Simulation summary

With LAK on r²SCAN geometries, we obtain for an In atom (neighbours O at 2.08, 2.12, 2.18, 2.19 and 2.24 Å; nearest metal Zn at 3.24 Å; 4.14 Å from the defect) at an O vacancy (charge +1; the missing O was bonded to 2 In, 1 Ga and 1 Zn; nearest metals In at 1.8 Å, In at 2.1 Å, Ga at 2.1 Å, Zn at 2.7 Å and In at 3.1 Å) in amorphous InGaZnO4 (a-InGaZnO4) (remark: not checked against measurements; a learned potential made the glass; the isotropic part lacks core polarization) an isotropic ¹¹⁵In hyperfine coupling of 65.2 MHz, a principal ¹¹⁵In hyperfine value (smallest in size) of 64.4 MHz, a principal ¹¹⁵In hyperfine value (middle in size) of 64.6 MHz and a principal ¹¹⁵In hyperfine value (largest in size) of 66.6 MHz.

With rev-vdW-DF2//r²SCAN+rVV10, we obtain for the reaction O-H* + Ta(NMe2)5 → O-Ta(NMe2)4* + HNMe2 (Ta(NMe2)5 = pentakis(dimethylamido)tantalum) on amorphous SiO2 with 4.1 OH/nm² (supercell area of 1.45 nm²) (remark: r2SCAN+rVV10 missed its lab check on barriers; a lower path may exist; one patch of a glass that a learned potential made; the slab has a lower form) an activation barrier (from the adsorbed state) of 0.03 eV and a transition-state energy (relative to the separated reactants) of -1.09 eV.

Calculations on the gas-phase reaction BH2N(C(CH3)(NCH3))(CH3) → CH3NC(CH3)NCH2 + BH3 with PBE0-D3(BJ) (remark: not checked against measurements) yield a reaction enthalpy at 298 K of 294.2 kJ/mol and a reaction entropy at 298 K and 1 bar of 151 J/(mol K).

With HSE06 ΔSCF on r²SCAN+rVV10 geometries, we obtain for a surface Ge atom (bonded to 4 Ge; 1.6 Å below the surface's top heavy atom; one of 8 alike) of bare Ge(100), with buckled dimers (p(2×2)) (remark: a 3p hole stands in for the 3d one) a core-level Ge 3d5/2 binding energy (from the vacuum level, calibrated to one measured line) of 33.69 eV and a core-level Ge 3d5/2 binding-energy shift (relative to the substrate's own line) of -0.13 eV.

Calculations on a parallel bilayer of MoSe2 on WSe2 in AbA CaC stacking (sites lettered from the bottom, anions in capitals, strained to a common lattice, in an applied vertical field D/ε0, positive upward, atoms held fixed, steps are vacuum above minus below, without the applied field's own drop) with rev-vdW-DF2 (remark: not checked against measurements) yield an electrostatic potential step at -2 V/nm of -2258.9 mV, an electrostatic potential step at -1 V/nm of -1122.7 mV, an electrostatic potential step at -0.4 V/nm of -440.9 mV, an electrostatic potential step at 0 V/nm of 13.1 mV, an electrostatic potential step at 0.4 V/nm of 467.4 mV and an electrostatic potential step at 1 V/nm of 1148.7 mV.

With RPBE on r²SCAN geometries, we obtain for slip by 1/2[1-10] on (111) in TiAl (titanium aluminide) [P4/mmm] (3% out-of-plane tensile strain, with work against the resulting constant stress counted in the energy) (remark: not checked against measurements) a unstable stacking fault energy (also relaxed sideways) of 443 mJ/m².

Calculations on the reaction Hf(NEtMe)4 → C12H31HfN4* + H* (by C-H scission; Hf(NEtMe)4 = tetrakis(ethylmethylamido)hafnium) at a full inhibitor layer of butanethiol (bound by BuSH → C4H9S* + ½ H2; 6.1 per nm²) on bare Cu(111) surface (lateral cell area 1.48 nm², under 10 Pa of gas) with transition-state theory on optB88-vdW//r²SCAN+rVV10 (remark: not checked against measurements; a surface atom is drawn up, over an unknown barrier; from a constrained structure, not a true saddle; with estimated vibrations) yield a Arrhenius activation energy of the reaction from the adsorbed state (250 °C) of 2.96 eV, a log10 of the rate constant of the reaction from the adsorbed state in s⁻¹ (250 °C) of -16.1 and a log10 of the reaction probability per collision (250 °C) of -29.5.

Calculations on Hf at an Ta site in a-Ru50Ta50 (sample mean, one value per site) with PBEsol on r²SCAN geometries (remark: not checked against measurements; a learned potential made the glass; only 2 sites gave a value) yield a substitution energy (against bulk Hf and bulk Ta) of -0.32 eV.

With r2SCAN, we obtain for an O atom (bonded to 4 In; 3.77 Å from the defect) at an O vacancy (charge +2; the missing O was bonded to 2 In and 1 Ga; nearest metals Ga at 1.8 Å, In at 2.5 Å, In at 2.6 Å, In at 2.9 Å and In at 3.4 Å) in amorphous In-Ga-O with In:Ga = 2:1 (remark: not checked against measurements; a learned potential made the glass; includes a lasting rearrangement of the glass; without the cell's charged background, about 0.2 eV higher per unit of positive charge; with the core hole its sign may differ) an initial-state O 1s binding-energy shift (relative to its element's mean in the defect-free film) of -0.04 eV and an initial-state O 1s binding-energy shift (relative to the same atom without the defect) of 0.00 eV.

Calculations on F on O's site in amorphous In-Ga-Zn oxide (In:Ga:Zn = 1:1:4) (at an O site originally bonded to Ga at 1.84 Å, Ga at 1.88 Å, Zn at 2.02 Å, Zn at 2.25 Å) with HSE06 (relaxed in HSE06) (remark: a learned potential made the glass; not checked against measurements; one site in one model; includes a lasting rearrangement of the glass) yield a transition level below conduction band (+1/-1) of -0.85 eV.

Calculations on non-crystalline Si3N4 (cell size: 112 atoms, number of cells: 5) with PBE0-D3(BJ) on r²SCAN+rVV10 geometries (remark: a learned potential made the glass) yield a calculated median gap at Γ with tail states of 4.89 eV.

With ωB97M-V//r²SCAN+rVV10, we obtain for the reaction O-H* + AlMe3 → O-AlMe2* + CH4 (AlMe3 = trimethylaluminium) at a full inhibitor layer of (dimethylamino)trimethylsilane (bound by SiMe3(NMe2) + H* → SiC3H9* + C2H7N; 2.7 per nm²), less one molecule per cell, on amorphous Al2O3 with 7.2 OH per nm² (1.11 nm² cell) (remark: not checked against measurements; one patch of a glass that a learned potential made; the slab has a lower form) a transition-state energy (relative to the separated reactants) of -1.52 eV, an activation barrier (from the adsorbed state) of 0.30 eV, a shift of the transition-state energy by the inhibitor (inhibited less uninhibited surface, each at its best site) of -0.19 eV, a reaction energy (from the separated reactants to the adsorbed products) of -3.71 eV and a reaction energy (from the separated reactants to the separated products) of -3.44 eV.